We ran the study of a defect (r2SCAN, against HSE06's band edges) on interstitial H in As1 O1 Y1 Zn1 [P4/nmm, #129] and found that its defect formation energy (DFE) with E$_F$ at the center of the band gap, under defect-favoring growth conditions is 1.81 eV.
We ran the study of a defect (r2SCAN, against HSE06's band edges) on interstitial O in YSc2SbO7 [Cmcm] and found that its defect formation energy (DFE) with E$_F$ at the center of the band gap, under defect-favoring growth conditions is 1.31 eV and its interstitial formation energy at mid-gap (elemental reference) is 0.21 eV.
We ran the study of a defect (r2SCAN+rVV10, against HSE06's band edges) on interstitial H in CdAl2SiSb4 [I-42m] and found that its defect formation energy (DFE) with E$_F$ at the center of the band gap, under defect-favoring growth conditions is 1.57 eV.
When interstitial H in Ag2 Cd1 S3 Se1 Sn1 [Cm, #8] is calculated with the study of a defect (r2SCAN+rVV10, against HSE06's band edges), the defect formation energy (DFE) with E$_F$ at the center of the band gap, under defect-favoring growth conditions is 1.02 eV.
We ran the study of a defect (r2SCAN, against HSE06's band edges, with one trapped carrier's self-interaction removed) on a Mg-on-Ga substitution in perovskite DyGaO$_3$ and found that its defect formation energy (DFE) with E$_F$ at the center of the band gap, under defect-favoring growth conditions is -0.52 eV.
We ran the study of a defect (r2SCAN, against HSE06's band edges) on interstitial H in Ge1 Li1 Rh1 Ti1 [F-43m, #216] and found that its defect formation energy (DFE) with E$_F$ at the center of the band gap, under defect-favoring growth conditions is 1.87 eV and its formation energy of interstitial H⁺ with the Fermi level at the valence band maximum is 0.93 eV.
When interstitial Cu in Al3 B1 N4 [Pmn2$_1$, #31] is calculated with the study of a defect (r2SCAN, against HSE06's band edges), the defect formation energy (DFE) with E$_F$ at the center of the band gap, under defect-favoring growth conditions is 6.48 eV and the formation energy of interstitial Cu at mid-gap, referenced to elemental Cu is 6.48 eV.
We ran the study of a defect (r2SCAN, against HSE06's band edges) on P on S's site in KDyS2 [R-3m] and found that its defect formation energy (DFE) with E$_F$ at the center of the band gap, under defect-favoring growth conditions is 1.29 eV.
We ran the study of a defect (r2SCAN, against HSE06's band edges, with one trapped carrier's self-interaction removed) on P on S's site in LiAgMgGaAlS5 [P21] and found that its defect formation energy (DFE) with E$_F$ at the center of the band gap, under defect-favoring growth conditions is 1.62 eV.
When a Ni-on-Cu substitution in chalcopyrite CuAlTe$_2$ is calculated with the study of a defect (r2SCAN, against HSE06's band edges), the defect formation energy (DFE) with E$_F$ at the center of the band gap, under defect-favoring growth conditions is 0.67 eV.
We ran the study of a defect (r2SCAN, against HSE06's band edges) on interstitial H in chalcopyrite LiGaTe2 [I-42d] and found that its defect formation energy (DFE) with E$_F$ at the center of the band gap, under defect-favoring growth conditions is 1.90 eV.
When Ni on Cu's site in Li5CuS3 [Imm2] is calculated with the study of a defect (r2SCAN, against HSE06's band edges), the defect formation energy (DFE) with E$_F$ at the center of the band gap, under defect-favoring growth conditions is 0.96 eV.